First-principles data

compound	symmetry	system	theory	remark	bulk modulus B [GPa]	expt.
Hg8Ge	I4/mmm, no. 139	with the lattice vectors of Au8Ge	PET-MAD-S 1.6 (machine-learned potential)	-	179	-
TiZr4ScSi4	P4/m, no. 83	-	r²SCAN	-	133	-
SnIn6Ag	P4/mmm, no. 123	-	PET-MAD-S 1.6 (machine-learned potential)	doubtful: it relaxed to a cell whose proportions differ from the given one's by over 8%	47	-
AuMgF5	P-1, no. 2	-	PBEsol	-	34	-
Be4RbAs3	P4/mmm, no. 123	-	PBEsol	-	48	-
Sn2Ir	Fm-3m, no. 225	-	PBEsol	-	129	-
Zn4RuLu	F-43m, no. 216	-	PET-OMAD-S (machine-learned potential)	-	130	-
Heusler GaNi2Ti	Fm-3m, no. 225	-	r²SCAN	-	184	-
TaCuSi	P63/mmc	on the lattice of HfCuSi	SevenNet-0 (machine-learned potential)	-	74	-
pseudobrookite TiSc2O5	-	-	MACE-MPA-0 (machine-learned potential)	-	160	-
MgNi7	Fm-3m, no. 225	-	r²SCAN	doubtful	180	-
SnCr3	Pm-3n, no. 223	-	PBEsol	-	217	-
Ni2PtCo	P4/mmm, no. 123	-	PBEsol	-	236	-
LiNi2	Pnma	on the lattice of MgNi2	r²SCAN	-	53	-
EuMg5	P6/mmm	-	r²SCAN	-	32	-
PbSn3Au2Sr3	P-1, no. 2	ordered, space group P1, 0% unlike pairs	PET-OMAD-S (machine-learned potential)	-	45	-
AgAu	I41/amd, no. 141	starting space group Fddd	PET-OMat-S (machine-learned potential)	-	111	-
InLuO3	R3c, no. 161	-	MACE-MPA-0 (machine-learned potential)	-	161	-
TiFr2H6	P-3m1, no. 164	-	PET-MAD-S 1.6+D3(BJ) (machine-learned potential)	-	17	-
rock-salt InN	Fm-3m	on the lattice of HfN	CHGNet 0.3.0 (machine-learned potential)	-	333	InN (rock-salt, Fm-3m): bulk modulus = 163 GPa (high-pressure phase, zero-pressure value, energy-dispersive XRD)
SrMg2Ag2	I4/mmm	on the lattice of SrMg2Zn2	r²SCAN	-	51	-
Sr4IrAg3	R-3m	-	PET-OMat-S (machine-learned potential)	-	36	-
nitrosyl fluoride	P212121, no. 19	-	HSE06+D3(BJ)	doubtful: it relaxed to a cell whose proportions differ from the given one's by over 8%	4	-
Ni2Co3Ru	Amm2, no. 38	-	PBEsol	-	250	-